compound, case, functional, remark, result
"CHOH* on Cl-precovered Mo(110), 8.9 Cl nm⁻²", cell cross-section 1.12 nm^2, r2SCAN+rVV10//rev-vdW-DF2, the same calculation in rev-vdW-DF2 missed its lab check on clean surfaces, "formation energy referenced to gas-phase CH4, H2O and H2 2.22 eV"
CH3CHCH on Ru(0001), -, optB88-vdW//rev-vdW-DF2, the same calculation in rev-vdW-DF2 missed its lab check, ΔE_form (ref. CH4(g) and H2(g)) 1.73 eV